| Formula | Symmetry | System | Theory | Remark | Result |
|---|---|---|---|---|---|
| rhodium monosilicide (RhSi) | #62 | vacant Rh site | PBEsol + transition-state theory with r2SCAN vibrations | the same calculation in r2SCAN missed its lab check on diffusion in compounds; a lower path may exist | log10 of the defect diffusion coefficient along the a axis in cm²/s at 300 °C -24.2 |
| Cu | Fm-3m | Cu vacancy | PBEsol + transition-state theory with r2SCAN vibrations | the same calculation in r2SCAN missed its lab check on diffusion in compounds, but not in pure metals | log10 D_d (D_d in cm²/s, diffusivity of the defect itself, T = 300 °C) -8.9 |
| pentamolybdenum trisilicide (Mo5Si3) | #140 | substitutional Si on the Mo sublattice paired with a single Mo vacancy | r2SCAN + transition-state theory with r2SCAN vibrations | this method missed its lab check on diffusion in compounds | log₁₀ of the defect's own diffusivity parallel to c (cm²/s, not multiplied by defect concentration) at 300 °C -23.9 |
| single Al vacancy on Al2La(331) (C15 phase, La termination) | - | ideal surface with the energetically preferred termination | RPBE + transition-state theory with r2SCAN vibrations | the same calculation in r2SCAN missed its lab check on pure metals' adatoms; this ideal face wouldn't be stable in equilibrium | log10 of the [-110]-direction defect diffusion coefficient in cm²/s at 300 °C -10.1; log10 of the surface mass-transport diffusivity δD (cm³/s) at 100 °C along [-110], stoichiometric crystal -29.2; log10 of the surface mass-transport diffusivity δD (cm³/s) at 300 °C along [-110], stoichiometric crystal -22.3; log10 of the surface mass-transport diffusivity δD (cm³/s) at 400 °C along [-110], stoichiometric crystal -20.3 |
| AuAl2 | Fm-3m | interstitial Au | r2SCAN + transition-state theory with r2SCAN vibrations | this method missed its lab check on diffusion in compounds | log10 D_d (D_d in cm²/s, diffusivity of the defect itself, T = 300 °C) -13.6 |
| Sc adatom on Al-terminated L12 Al3Sc(110) | - | ideal surface with the energetically preferred termination | r2SCAN + transition-state theory with r2SCAN vibrations | this method missed its lab check on pure metals' adatoms; its lowest form is Sc on Al's site plus Al adatom; uses lower magnetic states in which it wasn't relaxed | log10 of the [001]-direction defect diffusion coefficient in cm²/s at 300 °C -10.2; log10 of the surface mass-transport diffusivity δD (cm³/s) at 100 °C along [001], stoichiometric crystal -32.5; log10 of the surface mass-transport diffusivity δD (cm³/s) at 300 °C along [001], stoichiometric crystal -24.1; log10 of the surface mass-transport diffusivity δD (cm³/s) at 400 °C along [001], stoichiometric crystal -21.8 |
| scandium monosilicide (ScSi) | #63 | vacant Si site | r2SCAN + transition-state theory with r2SCAN vibrations | this method missed its lab check on diffusion in compounds; a lower path may exist | base-10 logarithm of the b-axis defect diffusivity in cm²/s at 300 °C -35.0 |
| lithium vacancy on the (110) surface of AuCu3-type Al3Li with mixed Al/Li termination | - | lowest-energy displacement pattern found for the top atoms in the termination's own unit cell | RPBE + transition-state theory with r2SCAN vibrations | the same calculation in r2SCAN missed its lab check on pure metals' adatoms; this form of the face wouldn't be stable in equilibrium | log10 of the [001]-direction defect diffusion coefficient in cm²/s at 300 °C -5.0; log10 of the surface mass-transport diffusivity δD (cm³/s) at 100 °C along [001], stoichiometric crystal -20.8; log10 of the surface mass-transport diffusivity δD (cm³/s) at 300 °C along [001], stoichiometric crystal -16.9; log10 of the surface mass-transport diffusivity δD (cm³/s) at 400 °C along [001], stoichiometric crystal -15.8 |
| the Au adatom on Al/Au-terminated P21/m AuAl(10-1) | - | ideal cut, lowest-energy termination, cell with β = 92° | PBEsol + transition-state theory with r2SCAN vibrations | the same calculation in r2SCAN missed its lab check on pure metals' adatoms; may depend on the cell's size; this ideal face wouldn't be stable in equilibrium | log10 of the [010]-direction defect diffusion coefficient in cm²/s at 300 °C -3.3 |
| the Al adatom on fcc Al(331) | - | ideal cut | RPBE + transition-state theory with r2SCAN vibrations | the same calculation in r2SCAN missed its lab check | log10 of the [-110]-direction defect diffusion coefficient in cm²/s at 300 °C -5.8; log₁₀ δD (surface mass transport, cm³/s, 100 °C, along [-110]) -18.3; log₁₀ δD (surface mass transport, cm³/s, 300 °C, along [-110]) -15.4; log₁₀ δD (surface mass transport, cm³/s, 400 °C, along [-110]) -14.6 |
| the Si vacancy on Si-terminated CsCl-type RuSi(210) | - | ideal cut, lowest-energy termination | r2SCAN + transition-state theory with r2SCAN vibrations | this method missed its lab check on pure metals' adatoms; this ideal face wouldn't be stable in equilibrium | base-10 logarithm of the defect diffusion coefficient (cm²/s) across [001] at 300 °C -20.1; log10 of the surface diffusion coefficient for mass transport times layer thickness, δD_s in cm³/s, at 100 °C across [001] for the stoichiometric crystal -42.9; log10 of the surface diffusion coefficient for mass transport times layer thickness, δD_s in cm³/s, at 300 °C across [001] for the stoichiometric crystal -31.1; log10 of the surface diffusion coefficient for mass transport times layer thickness, δD_s in cm³/s, at 400 °C across [001] for the stoichiometric crystal -27.8 |
| calcium monosilicide (CaSi) | #63 | Ca self-interstitial | RPBE + transition-state theory with r2SCAN vibrations | the same calculation in r2SCAN missed its lab check on diffusion in compounds | log10 of the defect diffusion coefficient along the a axis in cm²/s at 300 °C -7.3 |